* Fe₅Ni [Cmmm, orthorhombic]: r²SCAN Fe–Fe nearest-neighbor distance 2.47 Å, nearest-neighbour bond length d(Fe–Ni) 2.47 Å
* La₆ZnSe₅ [C2/m, monoclinic]: r²SCAN+rVV10 nearest-neighbour bond length d(La–Zn) 3.04 Å, nearest-neighbour bond length d(La–Se) 3.05 Å
* Ca₃Ag₃AsP₂ [P-62m, hexagonal]: r²SCAN nearest-neighbour bond length d(Ag–P) 2.67 Å, nearest-neighbour bond length d(Ag–As) 2.79 Å, nearest-neighbour bond length d(Ca–As) 2.95 Å
* Sc₆IrSe₂ [P-62m, hexagonal]: r²SCAN nearest-neighbour bond length d(Sc–Ir) 2.65 Å, nearest-neighbour bond length d(Sc–Se) 2.84 Å
* Sr2Cu3 [Cmcm]: r²SCAN Cu–Cu nearest-neighbor distance 2.44 Å, nearest-neighbour bond length d(Sr–Cu) 3.13 Å
* V₆NiRh₅ [Immm, orthorhombic]: r²SCAN nearest-neighbour bond length d(V–Rh) 2.57 Å, nearest-neighbour bond length d(V–Ni) 2.59 Å
* SrB2S4 [Cc]: r²SCAN nearest-neighbour bond length d(B–S) 1.78 Å, nearest-neighbour bond length d(Sr–S) 3.09 Å
* Ca2LaRu [Pnma]: r²SCAN nearest-neighbour bond length d(La–Ru) 2.37 Å, nearest-neighbour bond length d(Ca–Ru) 3.18 Å